Compound	Case	Theory	Remark	Result
bare Ir(111)	Cl atom (in Cl2Ti; bonded to Ti) of the adsorbed product of the step TiCl3* → TiCl2* + Cl* (earlier: TiCl4 dissociates at its bond to Cl), coverage 0.98 per nm²	PBEsol ΔSCF on r²SCAN+rVV10 geometries	not checked against measurements; the product may have lower forms	Cl 2p3/2 XPS chemical shift referenced to Cl bonded to Ti in the free TiCl4 molecule after addition of the adsorbate-free surface's work function -2.34 eV
adsorbate-free Ru (0001) facet	Cl atom (in ClSi; bonded to Si) of reacted SiCl2 (split into ClSi (on Ru) and Cl (on Ru)), adsorption density 0.99 nm⁻²	r²SCAN ΔSCF on r²SCAN+rVV10 geometries	not checked against measurements; other products may be lower	Cl 2p3/2 XPS chemical shift referenced to Cl bonded to Si in the free SiCl2 molecule after addition of the adsorbate-free surface's work function -2.23 eV; initial-state component of the Cl 2p3/2 binding energy shift with respect to Cl bound to Si in gaseous SiCl2, vacuum-referenced by adding the adsorbate-free surface's work function 0.12 eV; Cl 2p3/2 core-level shift minus its initial-state part, both relative to Cl bonded to Si in gas-phase SiCl2 and with the adsorbate-free surface work function added -2.35 eV
bare RuAl(110)	Cl atom (bonded to H, and to Ru of the surface) of intact adsorbed HCl, coverage 1.00 per nm²	RPBE ΔSCF on r²SCAN+rVV10 geometries	not checked against measurements; at best metastable, as a reacted form is lower	Cl 2p3/2 XPS chemical shift referenced to Cl bonded to H in the free HCl molecule after addition of the adsorbate-free surface's work function -2.17 eV
bare Pnma-NiSi(010) (shortest cell edge along b)	Cl atom (bonded to Si of the surface) of reacted TiCl4 (split into Cl3Ti (on Ni and Si) and Cl (on Si)), adsorption density 0.89 nm⁻²	PBEsol ΔSCF on r²SCAN+rVV10 geometries	not checked against measurements; the thin slab distorts; the surface is metastable, as it has a lower form; other products may be lower	Cl 2p3/2 XPS chemical shift referenced to Cl bonded to Ti in the free TiCl4 molecule after addition of the adsorbate-free surface's work function -2.86 eV
bare C54-TiSi2(001)	Cl atom (bonded to Si, and to Ti of the surface; one of 2 alike) of intact adsorbed SiHCl3, coverage 0.64 per nm²	RPBE ΔSCF on r²SCAN+rVV10 geometries	not checked against measurements; the thin slab distorts; the surface is metastable, as it has a lower form; at best metastable, as a reacted form is lower	Cl 2p3/2 XPS chemical shift referenced to Cl bonded to Si in the free SiHCl3 molecule after addition of the adsorbate-free surface's work function -1.90 eV
amorphous SiO2 with a surface OH density of 4.1 nm⁻²	Cl atom (bonded to Si; accepting an H bond from O; one of 2 alike) of intact adsorbed SiCl2, adsorption density 0.69 nm⁻²	PBEsol ΔSCF on r²SCAN+rVV10 geometries	not checked against measurements; one small patch, and a learned potential made the glass; the surface is metastable, as it has a lower form; at best metastable, as a reacted form is lower	ΔBE(Cl 2p3/2) vs. Cl bonded to Si in SiCl2(g) -1.30 eV
adsorbate-free W (110) facet	Cl atom (in Cl3W; bonded to W) of reacted WCl5 (split into Cl3W (on W) and 2 × Cl (on W)), adsorption density 0.88 nm⁻²	PBEsol ΔSCF on r²SCAN+rVV10 geometries	not checked against measurements; other products may be lower	Cl 2p3/2 XPS chemical shift referenced to Cl bonded to H in the free HCl molecule after addition of the adsorbate-free surface's work function -4.55 eV
amorphous Al2O3 with a surface OH density of 7.2 nm⁻²	Cl atom (bonded to Si; Cl-Si 2.36 Å; one of 2 alike) of intact adsorbed SiMeCl3, adsorption density 0.90 nm⁻²	PBEsol ΔSCF on r²SCAN+rVV10 geometries	not checked against measurements; one small patch, and a learned potential made the glass; the surface is metastable, as it has a lower form; at best metastable, as a reacted form is lower; a bond of the surface opens	core-level Cl 2p3/2 binding-energy shift (relative to Cl bonded to Si in gaseous SiMeCl3) -3.10 eV
adsorbate-free Mo (110) facet	Cl atom (bonded to H, and to Mo of the surface) of intact adsorbed HCl, adsorption density 0.89 nm⁻²	RPBE ΔSCF on r²SCAN+rVV10 geometries	not checked against measurements; at best metastable, as a reacted form is lower	Cl 2p3/2 XPS chemical shift referenced to Cl bonded to H in the free HCl molecule after addition of the adsorbate-free surface's work function -2.25 eV
surface-hydroxylated m-HfO2(-111) (2.3 OH_t and 2.3 OH_br per nm²)	Cl atom (in Cl2HHfO; bonded to Hf) of the adsorbed product of the step O-HfCl3* + H2O → O-HfCl2(OH)* + HCl (earlier: HfCl4 binds at O-H and loses Cl as HCl), adsorption density 0.76 nm⁻²	HSE06 ΔSCF on r²SCAN+rVV10 geometries	not checked against measurements; the product may have lower forms	ΔBE(Cl 2p3/2) vs. Cl bonded to Hf in HfCl4(g) -2.24 eV
bare Rh(111)	Cl atom (in Cl4Nb; bonded to Nb) of reacted NbCl5 (split into Cl4Nb (on Rh) and Cl (on Rh)), coverage 1.01 per nm²	RPBE ΔSCF on r²SCAN+rVV10 geometries	not checked against measurements; other products may be lower	shift in chlorine 2p3/2 binding energy, referred to the vacuum level by adding the adsorbate-free surface's work function, from the average for nonequivalent Nb-bonded Cl atoms in NbCl5 vapor -2.70 eV
amorphous InGaZnO4 with a surface OH density of 6.9 nm⁻²	Cl atom (bonded to Ta; Cl-Ta 2.29 Å; one of 2 alike) of intact adsorbed TaCl5, adsorption density 0.86 nm⁻²	PBEsol ΔSCF on r²SCAN+rVV10 geometries	not checked against measurements; one small patch, and a learned potential made the glass; the surface is metastable, as it has a lower form; at best metastable, as a reacted form is lower; a bond of the surface opens	shift in chlorine 2p3/2 binding energy from that of chlorine bonded to tantalum at a distance of 2.32 Å in TaCl5 vapour -1.63 eV
clean TiN(100)	Cl atom (bonded to Si, and to Ti of the surface; Cl-Si 2.12 Å, Cl-surface Ti 2.77 Å) of intact adsorbed Si(nPr)Cl3, adsorption density 0.86 nm⁻²	r²SCAN ΔSCF on r²SCAN+rVV10 geometries	not checked against measurements; at best metastable, as a reacted form is lower; a bond of the surface opens	core-level Cl 2p3/2 binding-energy shift (relative to Cl bonded to Si in gaseous Si(nPr)Cl3, after adding the adsorbate-free surface's work function) -2.90 eV; initial-state part of the Cl 2p3/2 shift (relative to Cl bonded to Si in gaseous Si(nPr)Cl3, after adding the adsorbate-free surface's work function) -0.71 eV; final-state (screening) part of the Cl 2p3/2 shift (relative to Cl bonded to Si in gaseous Si(nPr)Cl3, after adding the adsorbate-free surface's work function) -2.19 eV
a-Si3N4 with 4.3 NH2 sites and 4.3 NH sites per nm² of surface	Cl atom (bonded to Hf; one of 4 alike) of intact adsorbed HfCl4, adsorption density 0.86 nm⁻²	HSE06 ΔSCF on r²SCAN+rVV10 geometries	not checked against measurements; one small patch, and a learned potential made the glass; the surface is metastable, as it has a lower form	ΔBE(Cl 2p3/2) vs. Cl bonded to Hf in HfCl4(g) -3.78 eV
2×1-reconstructed Si(100) slab with both atoms of every dimer singly H-terminated	Cl atom (bonded to Nb; Cl-Nb 2.26 Å) of intact adsorbed NbCl5, adsorption density 0.85 nm⁻²	PBEsol ΔSCF on r²SCAN+rVV10 geometries	not checked against measurements; less sure, as electrons probably drifted into a level that the hole pulls down	shift in chlorine 2p3/2 binding energy from that of chlorine bonded to niobium at a distance of 2.27 Å in NbCl5 vapour -1.78 eV
clean AlN(10-10)	Cl atom (bonded to Al of the surface) of reacted BCl3 (split into BCl2 (on Al and N) and Cl (on Al)), adsorption density 1.08 nm⁻²	r²SCAN ΔSCF on r²SCAN+rVV10 geometries	not checked against measurements; other products may be lower	ΔBE(Cl 2p3/2) vs. Cl bonded to B in BCl3(g) -3.92 eV; initial-state component of the Cl 2p3/2 binding energy shift with respect to Cl bound to B in gaseous BCl3 -2.48 eV; final-state contribution to the Cl 2p3/2 core-level shift relative to Cl bonded to B in gas-phase BCl3 -1.44 eV
clean GaAs(110)	Cl atom (bonded to Ga of the surface) of the adsorbed product of the step MoO2Cl2 → MoO2Cl* + Cl*, adsorption density 0.74 nm⁻²	HSE06 ΔSCF on r²SCAN+rVV10 geometries	not checked against measurements; the product may have lower forms	ΔBE(Cl 2p3/2) vs. Cl bonded to Mo in MoO2Cl2(g) -3.68 eV
bare Cu(111)	Cl atom (bonded to 3 Cu of the surface) of reacted MoOCl4 (split into Cl3MoO (on Cu) and Cl (on Cu)), coverage 1.14 per nm²	r²SCAN ΔSCF on r²SCAN+rVV10 geometries	not checked against measurements; other products may be lower	Cl 2p3/2 XPS chemical shift referenced to Cl bonded to Mo in the free MoOCl4 molecule after addition of the adsorbate-free surface's work function -2.73 eV; initial-state component of the Cl 2p3/2 binding energy shift with respect to Cl bound to Mo in gaseous MoOCl4, vacuum-referenced by adding the adsorbate-free surface's work function -0.30 eV; Cl 2p3/2 core-level shift minus its initial-state part, both relative to Cl bonded to Mo in gas-phase MoOCl4 and with the adsorbate-free surface work function added -2.43 eV
adsorbate-free Co (0001) facet	Cl atom (in Cl4Mo; bonded to Mo, and to 2 Co of the surface) of reacted MoCl5 (split into Cl4Mo (on Co) and Cl (on Co)), adsorption density 1.19 nm⁻²	RPBE ΔSCF on r²SCAN+rVV10 geometries	not checked against measurements; other products may be lower	Cl 2p3/2 XPS chemical shift referenced to Cl bonded to H in the free HCl molecule after addition of the adsorbate-free surface's work function -3.89 eV
adsorbate-free Al (111) facet	Cl atom (bonded to Zr; one of 2 alike) of intact adsorbed ZrCl4, adsorption density 0.91 nm⁻²	PBEsol ΔSCF on r²SCAN+rVV10 geometries	not checked against measurements	Cl 2p3/2 XPS chemical shift referenced to Cl bonded to Zr in the free ZrCl4 molecule after addition of the adsorbate-free surface's work function -3.56 eV
buckled-dimer Si0.5Ge0.5(100)p(2×2) surface without adsorbates	Cl atom (in Cl2HSi; bonded to Si; one of 2 alike) of reacted SiHCl3 (split into Cl2HSi (on Ge) and Cl (on Si)), adsorption density 0.82 nm⁻²	PBEsol ΔSCF on r²SCAN+rVV10 geometries	not checked against measurements; one random arrangement of the alloy; other products may be lower	ΔBE(Cl 2p3/2) vs. Cl bonded to Si in SiHCl3(g) -1.98 eV
bare rutile SnO2(110)	Cl atom (bonded to Sn of the surface) of the adsorbed product of the step HfCl4 → HfCl3* + Cl*, coverage 0.78 per nm²	PBEsol ΔSCF on r²SCAN+rVV10 geometries	not checked against measurements; the product may have lower forms	ΔBE(Cl 2p3/2) vs. Cl bonded to Hf in HfCl4(g) -2.05 eV
clean Cu2O(111)	Cl atom (in Cl3Hf; bonded to Hf, and to Cu of the surface; one of 2 alike) of the adsorbed product of the step HfCl4 → HfCl3* + Cl*, adsorption density 0.81 nm⁻²	PBEsol ΔSCF on r²SCAN+rVV10 geometries	not checked against measurements; another termination may be more stable; the surface is metastable, as it has a lower form; the product may have lower forms; less sure, as electrons probably drifted into a level that the hole pulls down	ΔBE(Cl 2p3/2) vs. Cl bonded to Hf in HfCl4(g) -1.94 eV